Computed values

ωB97M-V//ωB97X-D3(BJ) predicts that the gas-phase reaction MoOF4 + Si(OCH3)(OSiH3)3 → MoO(CH3O)F3 + SiF(OSiH3)3 (second reactant: a molecular model of a methoxy group; surface modeled: silica) (remark: not checked against measurements) has an activation enthalpy at 298 K (from separated reactants, singlet path) of -5.4 kJ/mol.

rev-vdW-DF2//PBE0-D3(BJ) gives the gas-phase reaction Al(C2H5)2(EtCp) → Al(cyclo[C(CH2CH2)CHCHCHCH])(C2H5) + C2H6 (remark: the same calculation in ωB97M-V missed its lab check on main-group barriers) an activation enthalpy at 298 K (one step) of 176.3 kJ/mol.

ωB97M(2)//PBE0-D3(BJ) predicts that the gas-phase reaction W(NEt2)5 → W(NHEt)(NEt2)4 + C2H4 (remark: not checked against measurements) has an activation enthalpy at 298 K (one step) of 274.2 kJ/mol.

PBE0-D3(BJ)//ωB97X-D3(BJ) predicts that the gas-phase reaction MoOF4 + SiH(NH2)3 → MoH(OSi(NH2)3)F4 (second reactant: a molecular model of a hydride on nitride; surface modeled: silicon nitride) (remark: not checked against measurements; another of the model's groups binds in the highest saddle, which may lie too low) has an activation enthalpy at 298 K (from separated reactants, singlet path) of 52.1 kJ/mol.